Calculated properties

IrH(PF₃)₄* dissociation to Ir(PF₃)₄* + H* on P/Ir(111) with 5.0 P atoms/nm², A = 1.61 nm²
functional: rev-vdW-DF2
Ir-H distance in the transition state (breaking bond): 2.50 Å
magnitude of the transition state's imaginary frequency (rigid slab): 732 cm-1
net Bader charge on the adsorbate in the transition state: -0.48 e
zero-point correction to the forward barrier: -0.09 eV